DFT results

HSE06 gives Cs2RuF2I3Br in Fmm2 a calculated band gap of 1.92 eV.

r²SCAN-L gives Fe in P6/mmm (remark: doubtful: it relaxed to a cell whose proportions differ from the given one's by over 8%) a calculated band gap of 0.00 eV. In the lab, Fe (phase not stated) shows a band gap of 0 eV (a metal, no gap).